DFT results

[DFT (PBE)] ZrO₂ (Pmma): theoretical density = 3.01 g/cm³, formation energy ΔE_cp relative to the most competing phases = 135 meV/atom, cohesive energy E_c = 7.43 eV per atom; vs experiment: ZrO2 (monoclinic, P21/c): cohesive energy = 7.562 eV per atom (0 K); ZrO2 (phase not stated): density = 5.73 g/cm³ (free from Hf)
[DFT (PBE)] CaMn₂As₂ (P-3m1): theoretical density = 4.79 g/cm³, cohesive energy E_c = 3.70 eV per atom, total DOS at the Fermi energy = 0.23 per eV per atom
[DFT (PBE)] CsLa₂CuSe₄ (Cmcm): theoretical density = 5.32 g/cm³, formation energy ΔE_cp relative to the most competing phases = -21 meV/atom, cohesive energy E_c = 4.49 eV per atom
[DFT (r2SCAN)] CsCuSe₃ (C2/c): theoretical density = 4.18 g/cm³, formation energy ΔE_cp relative to the most competing phases = 100 meV/atom, cohesive energy E_c = 2.94 eV per atom, total DOS at the Fermi energy = 0.25 per eV per atom
[r2SCAN+rVV10] CaPtF6 (R-3): theoretical density = 5.21 g/cm³, formation energy ΔE_cp relative to the most competing phases = -84 meV/atom, cohesive energy E_c = 4.31 eV per atom; vs experiment: density = 4.86 g/cm³ (LiSbF6 type, powder)
[rev-vdW-DF2] Cu₂Te (R-3m): theoretical density = 7.41 g/cm³, formation energy ΔE_cp relative to the most competing phases = 32 meV/atom, total DOS at the Fermi energy = 0.28 per eV per atom; vs experiment: Cu2Te (phase not stated): density = 7.27 g/cm³
[DFT (PBE)] K₃Mo₂F₉ (R3m): theoretical density = 3.42 g/cm³, formation energy ΔE_cp relative to the most competing phases = 16 meV/atom, cohesive energy E_c = 4.42 eV per atom
[r2SCAN+rVV10] Li₂NiCl₆ (P-31m): theoretical density = 2.82 g/cm³, formation energy ΔE_cp relative to the most competing phases = 179 meV/atom, cohesive energy E_c = 2.97 eV per atom
[DFT (PBE)] demartinite (K2SiF6) (P63mc): theoretical density = 2.70 g/cm³, formation energy ΔE_cp relative to the most competing phases = 6 meV/atom, cohesive energy E_c = 4.61 eV per atom; vs experiment: K2SiF6 (hieratite, Fm-3m): density = 2.75 g/cm³
[r2SCAN+U] Tl₃W₂Cl₉ (R3m): theoretical density = 5.62 g/cm³, formation energy ΔE_cp relative to the most competing phases = -12 meV/atom
[DFT (r2SCAN)] Co₃BeAl₂ (P-3m1): theoretical density = 6.36 g/cm³, formation energy ΔE_cp relative to the most competing phases = 31 meV/atom, cohesive energy E_c = 4.58 eV per atom, total DOS at the Fermi energy = 0.26 per eV per atom
[r2SCAN+U] LiCo(CO3)2 (R-3): theoretical density = 3.62 g/cm³, formation energy ΔE_cp relative to the most competing phases = 4 meV/atom
[r2SCAN+rVV10] NaCaN₄ (I4₁/amd): theoretical density = 2.64 g/cm³, cohesive energy E_c = 4.16 eV per atom, total DOS at the Fermi energy = 0.474 per eV per atom
[DFT (r2SCAN)] C14 ScMn₂ (P6₃/mmc), spin-paired calculation: theoretical density = 6.29 g/cm³, cohesive energy E_c = 3.30 eV per atom, total DOS at the Fermi energy = 1.062 per eV per atom
[DFT (PBE)] NaZnAs (P4/nmm): theoretical density = 4.33 g/cm³, cohesive energy E_c = 2.14 eV per atom
[r2SCAN+rVV10] 2H-BaMnO3 (P63/mmc): theoretical density = 5.98 g/cm³, formation energy ΔE_cp relative to the most competing phases = 6 meV/atom, cohesive energy E_c = 5.54 eV per atom; vs experiment: BaMnO3 (β, hexagonal, P63/mmc): density = 6.11 g/cm³ (X-ray density)